Calculated properties

Formula	Space group	Case	Functional	Result	measured
Hf3CaB8	P6/mmm	-	LDA	atomic volume 10.0 A^3/atom	-
Pb2Ba	P-3m1	-	r²SCAN	atomic volume 38.0 A^3/atom	-
Pb3SeS2	I4/mmm	-	r²SCAN	modulus of rigidity (G) 30 GPa; Young's modulus 75 GPa	-
rutile-type chromium dioxide	-	-	r²SCAN, from the optical spectrum	free-carrier plasma frequency ωp 2.09 eV	CrO2 (rutile, P42/mnm): plasma energy 2 eV (film, approximate, decoupled (unscreened) plasma energy, optical reflectivity)
Y5GeS4	I4/m	-	PBEsol	modulus of rigidity (G) 56 GPa; Young's modulus 139 GPa	-
CuSeS	P2_13	-	r²SCAN, from the optical spectrum	free-carrier plasma frequency ωp 3.96 eV	-
SrZnGaSi5As2	P-3m1	temperature: 300	HSE06	HSE06 BTE lattice thermal conductivity κL in the best-conducting direction at room temperature 16.96 W m-1 K-1; directionally averaged lattice thermal conductivity κL of the isotopically pure crystal at room temperature from the HSE06 phonon BTE 12.95 W m-1 K-1; fractional four-phonon scattering rate Γ4/Γ_tot of heat-carrying phonons at room temperature from the HSE06 Boltzmann transport equation (BTE) 11.1 %; HSE06 BTE mean free path Λ50 at 50% thermal conductivity accumulation at room temperature 31.7 nm; phonon thermal conductivity along a at room temperature from the BTE with HSE06 force constants 16.96 W m-1 K-1; lattice thermal conductivity κb at room temperature from HSE06 BTE calculations 16.96 W m-1 K-1	-
ErLuH2O2	P-4m2	(201) surface	r²SCAN	surface energy 1.12 J/m^2	-